{"compound": "amorphous SiO2 with 4.1 OH per nm²", "system": "gain peak (mostly the rock of CH3 bonded to C) in the infrared difference spectrum (after less before, reacting groups only, field normal to the surface, 20 cm-1 line width) of the step O-H* + SiMe3(NEt2) → O-SiMe2(NEt2)* + CH4, 1.5 nm² cell", "method": "r²SCAN+rVV10", "remark": "such values missed their lab check in r2SCAN+rVV10; one small patch, and a learned potential made the glass; the product may have lower forms", "harmonic wavenumber [cm-1]": 1108}